At the r2SCAN+rVV10 level, C13H14ClN (space group P21, #4) shows an E above hull of 162 meV atom⁻¹, an atomization energy per atom of 4.89 eV atom⁻¹ and a density ρ of 1.28 g/cm^3.

According to r2SCAN meta-GGA, Ti4Co2Pt3 (space group P-3m1, #164) has a L* value of 77, an a* value of 1, a yellowness (b*) of -2 and a colour coordinate C* (CIELAB) of 2.